Calculations on rocksalt SiC ((001)-plane biaxial strain: +1%) with non-SCC DFTB (tight binding) yield a strain energy of 10.22 meV/atom and a half-trace of the in-plane stress tensor (compression negative) of 13.97 GPa.
Calculations on ordered Ga0.2Al0.8Sb (space group Imm2, #44) ((100)-plane biaxial strain: +0.75%) with GGA-PBEsol yield a distance from gallium to the furthest atom in its first coordination sphere of 2.664 angstrom and a (100) out-of-plane strain of -0.465 %.
With LDA, we obtain for KBaTi2O6 (space group P4/mmm) (+2.4% biaxial strain in the (001) plane) a (001) out-of-plane strain of -1.503 %.
Calculations on Ta2NbAl9 (space group Fmmm, #69) (+0.8% uniaxial strain parallel to [001]) with GGA-PBE yield a density of states within about 0.4 eV of the Fermi energy of 0.183 states/eV per atom, a strain energy of 0.876 meV/atom and an axial stress under uniaxial loading (tensile positive) of 2.264 GPa.